CuPt₇ (space group Fm3̄m) was studied in r2SCAN+rVV10, where its density of states N(E) averaged over approximately EF ± 0.4 eV equals 1.108 states/eV per atom.

The (101̄0) facet of RhKRb₂Cl₆ (space group P3̄m1) (12.1 Å thin film) was studied in DFT (r2SCAN), where its E_surf equals 0.11 J m-2.